Simulation summary

interstitial H in the GeO2/Ge(111) interface region, 2.9 Å deep in the Ge from interface 1, bonds to 1 Ge at charge +1 vs. 1 Ge at charge -1
functional: r²SCAN
remark: one site in one model; shallow levels aren't counted; its depth differs with its charge
most stable defect charge state with the Fermi energy at the top of the germanium valence band: 1 e
q at E_F = E_CBM of Ge: -1 e